Calculated properties

| compound | functional | remark | energy of the quintet relative to the triplet [kJ/mol] | spin-state splitting EBS-singlet − E_triplet [kJ/mol] |
|---|---|---|---|---|
| gaseous TaF | PBE0-D3(BJ) | spin-orbit coupling is treated only roughly | 23.6 | 28.1 |
| gaseous TaCl | ωB97M(2)//PBE0-D3(BJ) | spin-orbit coupling is treated only roughly; a ground state's spin is unsure; the program warned about an electronic state | 10.8 | 31.2 |
| gaseous CrCp2 | r2SCAN-D4//PBE0-D3(BJ) | a ground state's spin is unsure | 48.2 | 49.0 |
| gaseous TaI | ωB97M-V//PBE0-D3(BJ) | spin-orbit coupling is treated only roughly; a ground state's spin is unsure | 7.4 | 29.7 |